DFT results

Crystal & Symmetry & Case & Theory & Result \\
\hline
C$_8$H$_6$BrN$_3$O$_2$ & P-1, #2 & -2.4% biaxial strain parallel to (001) & r²SCAN+D3(BJ) & calculated VBM–CBM gap 3.1 eV \\
Cs$_4$BiAsO$_5$ & Cm, #8 & - & r2SCAN & calculated density 5.057 g/cm³; mean nearest-neighbor separation 2.300 angstrom; a 10.55 angstrom; b 6.954 angstrom; c lattice constant 8.152 angstrom; lattice parameter β (conventional cell) 100.5 ° \\